Simulation summary

[transition-state theory on r²SCAN+rVV10] Ru(0001) with a (2×2) overlayer of 0.25 ML O in hcp hollow sites, reaction Ru(EtCp)2 → C14H17Ru* + H* (by C-H scission, with the H going to the surface's O; Ru(EtCp)2 = bis(ethylcyclopentadienyl)ruthenium) at a full inhibitor layer of butanethiol (bound by BuSH → C4H9S* + ½ H2; 5.7 per nm²), 1.76 nm² cell, gas at 10 Pa (remark: not checked against measurements; from a constrained structure, not a true saddle; the final products' energy is unknown; the inhibitors move aside, over an unknown barrier; with estimated vibrations): base-10 logarithm of the per-site net rate in s⁻¹ at 150 °C, assuming no competing reactions = -51.7, base-10 logarithm of the per-site net rate in s⁻¹ at 250 °C, assuming no competing reactions = -42.0, base-10 logarithm of the per-site net rate in s⁻¹ at 350 °C, assuming no competing reactions = -35.4
[transition-state theory on rev-vdW-DF2//r²SCAN+rVV10] pristine TiN(100), reaction Ru(EtCp)(NC4H4) → Ru(NC4H4)* + EtCp* (Ru(EtCp)(NC4H4) = (ethylcyclopentadienyl)(pyrrolyl)ruthenium), 1.16 nm² cell, gas at 10 Pa (remark: this method missed its lab check on sticking probabilities; a lower, reacted state exists; crowded by its periodic images; the product can fall back, so it assumes a further step that takes 1 s; with estimated vibrations): base-10 logarithm of the per-site net rate in s⁻¹ at 150 °C, assuming no competing reactions = -15.8, base-10 logarithm of the per-site net rate in s⁻¹ at 250 °C, assuming no competing reactions = -10.2, base-10 logarithm of the per-site net rate in s⁻¹ at 350 °C, assuming no competing reactions = -7.5, base-10 logarithm of the per-site net rate in s⁻¹ at 450 °C, assuming no competing reactions = -6.4
[transition-state theory on r²SCAN+rVV10] clean tungsten (110) surface, reaction ZrCl4 → ZrCl3* + Cl* at a full inhibitor layer of aniline (bound by aniline → C6H6N* + ½ H2; 2.7 per nm²), 1.48 nm² cell, gas at 10 Pa (remark: not checked against measurements; the product can fall back, so it assumes a further step that takes 1 s; with estimated vibrations): base-10 logarithm of the per-site net rate in s⁻¹ at 150 °C, assuming no competing reactions = 1.7, base-10 logarithm of the per-site net rate in s⁻¹ at 250 °C, assuming no competing reactions = -1.3, base-10 logarithm of the per-site net rate in s⁻¹ at 350 °C, assuming no competing reactions = -3.3
[transition-state theory on HSE06-D3(BJ)//r²SCAN+rVV10] a-WO3 surface (4.1 OH nm⁻²) representing the native oxide of tungsten, reaction Mo(MeCp)(CO)2(NO) → Mo(MeCp)(CO)(NO)* + CO (Mo(MeCp)(CO)2(NO) = dicarbonyl(methylcyclopentadienyl)(nitrosyl)molybdenum), 1.46 nm² cell, gas at 10 Pa (remark: r2SCAN+rVV10 missed its lab check on sticking probabilities; a lower path may exist; its electronic state is in doubt; one patch of a glass that a learned potential made; with estimated vibrations): base-10 logarithm of the per-site net rate in s⁻¹ at 150 °C, assuming no competing reactions = -9.2, base-10 logarithm of the per-site net rate in s⁻¹ at 250 °C, assuming no competing reactions = -7.7, base-10 logarithm of the per-site net rate in s⁻¹ at 350 °C, assuming no competing reactions = -6.7, base-10 logarithm of the per-site net rate in s⁻¹ at 450 °C, assuming no competing reactions = -5.9
[transition-state theory on optB88-vdW//r²SCAN+rVV10] clean copper (111) surface, reaction C12H28NSi* + H2 → SiMe2(nOct)(NMe2) + H* at a full inhibitor layer of (dimethylamino)dimethyl(octyl)silane (bound by SiMe2(nOct)(NMe2) → SiC12H28N* + ½ H2; 1.3 per nm²), 1.48 nm² cell, gas at 10 Pa (remark: r2SCAN+rVV10 missed its lab check on layers' densities and losses; crowded by its periodic images): base-10 logarithm of the per-site net rate in s⁻¹ at 150 °C, assuming no competing reactions = -4.6, base-10 logarithm of the per-site net rate in s⁻¹ at 250 °C, assuming no competing reactions = -3.1, base-10 logarithm of the per-site net rate in s⁻¹ at 350 °C, assuming no competing reactions = -2.1, base-10 logarithm of the per-site net rate in s⁻¹ at 450 °C, assuming no competing reactions = -1.4
[transition-state theory on ωB97M-V//r²SCAN+rVV10] H–Si(110) (every top-layer Si singly H-terminated), reaction Si-H* + Hf(MeCp)2Me(OMe) → Si-Me* + HfH(MeCp)2(OMe) (Hf(MeCp)2Me(OMe) = methoxo(methyl)bis(methylcyclopentadienyl)hafnium), 1.25 nm² cell, gas at 10 Pa (remark: r2SCAN+rVV10 missed its lab check on sticking probabilities; with estimated vibrations): base-10 logarithm of the per-site net rate in s⁻¹ at 150 °C, assuming no competing reactions = -20.3, base-10 logarithm of the per-site net rate in s⁻¹ at 250 °C, assuming no competing reactions = -16.9, base-10 logarithm of the per-site net rate in s⁻¹ at 350 °C, assuming no competing reactions = -14.6, base-10 logarithm of the per-site net rate in s⁻¹ at 450 °C, assuming no competing reactions = -12.9
[transition-state theory on rev-vdW-DF2//r²SCAN+rVV10] β-Si3N4(0001) surface terminated with 6.0 Si-H and 6.0 NH groups per nm², reaction N-H* + Ru(tmm)(CO)3 → N-Ru(CO)3(tmm·H)* (Ru(tmm)(CO)3 = tricarbonyl(trimethylenemethane)ruthenium), 1.50 nm² cell, gas at 10 Pa (remark: this method missed its lab check on sticking probabilities; with estimated vibrations): base-10 logarithm of the per-site net rate in s⁻¹ at 150 °C, assuming no competing reactions = -31.0, base-10 logarithm of the per-site net rate in s⁻¹ at 250 °C, assuming no competing reactions = -25.4, base-10 logarithm of the per-site net rate in s⁻¹ at 350 °C, assuming no competing reactions = -21.6, base-10 logarithm of the per-site net rate in s⁻¹ at 450 °C, assuming no competing reactions = -18.8
[transition-state theory on r²SCAN+rVV10] bare Mo(110), reaction [C4H11O3Si]H* + MoO2Cl2 → [C4H11O3Si]MoO2Cl* + HCl at a full inhibitor layer of butyltrihydroxysilane (bound by Si(nBu)(OH)3 → SiC4H11O3* + ½ H2; 5.2 per nm²), 1.54 nm² cell, gas at 10 Pa (remark: not checked against measurements; from a constrained structure, not a true saddle; the adsorbed precursor is ionized, so this holds only at about one per cell; the reference layer relaxed to a lower form; the top may be a constrained point on the way into the layer; with estimated vibrations): base-10 logarithm of the per-site net rate in s⁻¹ at 250 °C, assuming no competing reactions = -6.5, base-10 logarithm of the per-site net rate in s⁻¹ at 400 °C, assuming no competing reactions = -5.3, base-10 logarithm of the per-site net rate in s⁻¹ at 550 °C, assuming no competing reactions = -4.4
[transition-state theory on ωB97M-V//r²SCAN+rVV10] amorphous SiO2 with 4.1 OH per nm², reaction O-H* + Ru(EtCp)2 → O-Ru(EtCp)* + EtCpH (Ru(EtCp)2 = bis(ethylcyclopentadienyl)ruthenium) at a full inhibitor layer of phenol (bound by phenol + OH* → C6H5O* + H2O; 4.1 per nm²), less one molecule per cell,, 1.45 nm² cell, gas at 10 Pa (remark: not checked against measurements; from a constrained structure, not a true saddle; one patch of a glass that a learned potential made; the final products' energy is unknown; the slab has a lower form; with estimated vibrations): base-10 logarithm of the per-site net rate in s⁻¹ at 150 °C, assuming no competing reactions = -66.8, base-10 logarithm of the per-site net rate in s⁻¹ at 250 °C, assuming no competing reactions = -54.7, base-10 logarithm of the per-site net rate in s⁻¹ at 350 °C, assuming no competing reactions = -46.4
[transition-state theory on optB88-vdW//r²SCAN+rVV10] OH-terminated amorphous HfO2 (6.7 OH nm⁻²), reaction O-H* + Mo(NtBu)2(NMe2)2 → O-Mo(NtBu)2(NMe2)* + HNMe2 (Mo(NtBu)2(NMe2)2 = bis(tert-butylimido)bis(dimethylamido)molybdenum), 2.39 nm² cell, gas at 10 Pa (remark: r2SCAN+rVV10 missed its lab check on sticking probabilities; one patch of a glass that a learned potential made): base-10 logarithm of the per-site net rate in s⁻¹ at 150 °C, assuming no competing reactions = 4.2, base-10 logarithm of the per-site net rate in s⁻¹ at 250 °C, assuming no competing reactions = 4.1, base-10 logarithm of the per-site net rate in s⁻¹ at 350 °C, assuming no competing reactions = 4.0, base-10 logarithm of the per-site net rate in s⁻¹ at 450 °C, assuming no competing reactions = 3.6
[transition-state theory on rev-vdW-DF2//r²SCAN+rVV10] OH-terminated amorphous Ta2O5 (4.7 OH nm⁻²), reaction MoCl5 → MoCl4* + Cl* at a full inhibitor layer of acetylacetone (enol) (bound by Hacac + OH* → C5H7O2* + H2O; 3.1 per nm²), 1.27 nm² cell, gas at 10 Pa (remark: not checked against measurements; a product has no bond to the surface, and might desorb; a surface atom is drawn up, over an unknown barrier; from a constrained structure, not a true saddle; one patch of a glass that a learned potential made; other bonds change too; the product can fall back, so it assumes a further step that takes 1 s; the slab has a lower form; with estimated vibrations): base-10 logarithm of the per-site net rate in s⁻¹ at 250 °C, assuming no competing reactions = 1.5, base-10 logarithm of the per-site net rate in s⁻¹ at 400 °C, assuming no competing reactions = 1.1, base-10 logarithm of the per-site net rate in s⁻¹ at 550 °C, assuming no competing reactions = -0.5
[transition-state theory on rev-vdW-DF2//r²SCAN+rVV10] wurtzite CoO(0001) with 5.7 bridging OH per nm² (a model of cobalt's native oxide), reaction Ru(tmm)(CO)3 → Ru(tmm)(CO)2* + CO (Ru(tmm)(CO)3 = tricarbonyl(trimethylenemethane)ruthenium) at a full inhibitor layer of butanethiol (bound by BuSH + OH* → C4H9S* + H2O; 5.7 per nm²), less one molecule per cell,, 1.40 nm² cell, gas at 10 Pa (remark: not checked against measurements; a higher saddle may lie on the way; other bonds change too; this method nearly closes the oxide's gap; with estimated vibrations): base-10 logarithm of the per-site net rate in s⁻¹ at 150 °C, assuming no competing reactions = -38.3, base-10 logarithm of the per-site net rate in s⁻¹ at 250 °C, assuming no competing reactions = -31.1, base-10 logarithm of the per-site net rate in s⁻¹ at 350 °C, assuming no competing reactions = -26.2